Simulation summary

* W/o-Hf0.5Zr0.5O2/W stack in short circuit ((001)-oriented Pca2_1 film, (110)-oriented metal), 8 cation planes thick, ordered alloy, bcc W strained to fit the film, abrupt single-domain model, polarization counted from cubic fluorite, with Al in place of all the outermost cations and 1/2 O removed for each outermost cation at its top interface: TASK on r2SCAN+rVV10 geometries (remark: not checked against measurements) difference in average electron barrier height of the two interfaces (polarization up minus down) -0.77 eV